Simulation summary

As measured, AlCu (C2/m) has a formation enthalpy of -39.9 kJ/mol (η2). Calculations on eta2-AlCu (input structure in space group C2/m) with MACE-MPA-0 (machine-learned potential) yield a ΔEf of -0.2 eV per atom. With DFT (LDA), we obtain for 1T-hafnium diselenide a mean atomic volume of 23 Å^3/atom. With revTPSS, we obtain for Pd6Si2Ge (P-6) an electronic DOS in a window of about ±0.4 eV centered on the Fermi energy of 0.206 states/eV per atom. Calculations on a 2D slab of hafnium disulfide (HfS2) with DFT-PBEsol (remark: without LO-TO splitting) yield an ω_max(Γ) of 324 cm^-1.